cubic Mn₂TiSn in Fm-3m, #225, (3 1 1) slab by r²SCAN -> E_vac − EF 3.78 eV
hexagonal Ti₂GeN in P6₃/mmc, #194, (10-10) slab by r²SCAN -> E_vac − EF 3.57 eV
LuCoC in P21/c, (210) surface, no spin by GGA-PBEsol -> E_vac − EF 2.68 eV
orthorhombic YRhSb in Pnma, #62, (1 0 1) slab by r²SCAN -> E_vac − EF 3.27 eV
tetragonal Cr₂B, (3 1 0) slab, spin-restricted by r²SCAN -> E_vac − EF 4.66 eV; vs experiment: Cr2B (phase not stated): work function 2.58 eV (298 K)
Mn2FeN2 in I4/mmm, (110) surface by r²SCAN -> E_vac − EF 3.56 eV
B35 FeGe, (20-21) slab by r²SCAN -> E_vac − EF 4.52 eV
CdFeO3 in Pnma, (100) surface by r²SCAN -> E_vac − EF 6.17 eV
Mn2GaGe in P4/mmm, (102) surface by r²SCAN -> E_vac − EF 4.27 eV
LaZn2 in Imma, (121) surface by r²SCAN -> E_vac − EF 3.22 eV
tetragonal Ti₃Ir₈Ga in P4/mmm, #123, (1 1 1) slab by r²SCAN -> E_vac − EF 4.45 eV
MnIrSi in Pnma, (201) surface by r²SCAN -> E_vac − EF 4.48 eV